crystal, space group, method, net magnetic moment [μB per atom]
FLiBe (Li2BeF4), Pnma, r2SCAN+rVV10, 0.0
Nb4Ge3, C2/c, r2SCAN meta-GGA, 0.0
Cu2TaO4, Ccc2, r2SCAN meta-GGA, 0.0
Lu2Mn2O5, Pnnm, r2SCAN+U, 0.0